Q: What does GGA-PBEsol give for monoclinic BaSb$_{2}$ (C2/m)?
A: The Fermi velocity averaged over the Fermi surface is 6.295 10⁵ m/s and the energy relative to the P21/m phase is 95.67 meV per atom.

Task: estimate the MS2 result for rhombohedral Bi$_{2}$Te$_{3}$ (bismuth telluride) (R$\bar{3}$m) ((0001) biaxial strain, ε = +0.75%) (remark: doubtful: the gap is so narrow that the bands may be inverted).
Answer: reciprocal of the direction-averaged inverse hole effective mass 0.056 m_e
Experimentally, unstrained Bi2Te3 (R-3m) has a hole mass of 0.2 m_e (300 K).

Task: estimate the TPSS result for TiMoCSi (R3m).
Answer: density of states within about 0.2 eV of the Fermi energy 0.767 states/eV per atom and Fermi velocity averaged over the Fermi surface 3.433 10⁵ m/s

Task: estimate the r²SCAN result for Lu2ScAlO6 (I4/m) (at 8 GPa) (remark: doubtful).
Answer: reciprocal of the direction-averaged inverse hole effective mass 1.336 m_e